DFT results

When Mg2HgZn3Te6 (P3m1, #156) is calculated with HSEsol, the theoretical smallest valence-to-conduction band gap at the same k-point is 1.394 eV and the directionally averaged hole effective mass (harmonic mean) is 0.293 m_0. When RuRhAu2 (F222, #22) is calculated with DFT-r2SCAN, the average volume per atom is 15 A^3/atom. We ran WC on CsRbPdH4 (Pmmm, #47) and found that its formation enthalpy is -0.3 eV atom⁻¹. When Rb2AcYS4 (P2/m, #10) is calculated with DFT-r2SCAN (remark: doubtful), the electron effective mass m* is 0.59 m_0.